DFT results

| formula | case | functional | remark | closest approach of the molecule's Hf to any inhibitor H atom [Å] | h(Hf) of the precursor above the uppermost heavy atom of the unperturbed layer [Å] | net Bader charge of the adsorbed molecule [e] |
|---|---|---|---|---|---|---|
| a-SiO2 slab with 4.1 surface OH per nm² | (cyclopentadienyl)tris(dimethylamido)hafnium adsorbed on a full inhibitor layer of octylphosphonic acid (bound by OctPO3H2 + OH* → PC8H18O3* + H2O; 4.1 per nm²), less one molecule per cell,, in-plane cell area 1.45 nm² | r²SCAN+rVV10 | one patch of a glass that a learned potential made; the reference layer relaxed to a lower form; the slab has a lower form | 3.08 | 1.4 | 0.02 |
| bare W(110) | HfCl4 adsorbed on a full inhibitor layer of (3-aminopropyl)triethoxysilane (bound by APTES → SiC7H18NO2* + C2H5O*; 1.3 per nm²), 1.48 nm² cell | r²SCAN+rVV10 | the adsorbed precursor has a lower state, perhaps behind a barrier; the reference layer relaxed to a lower form | 3.09 | 1.4 | -0.15 |
| bare Cu(111) | HfCl4 adsorbed on a full inhibitor layer of pinacolborane (bound by HBpin → BC6H12O2* + ½ H2; 2.7 per nm²), 1.48 nm² cell | r²SCAN+rVV10 | - | 3.26 | 3.2 | -0.03 |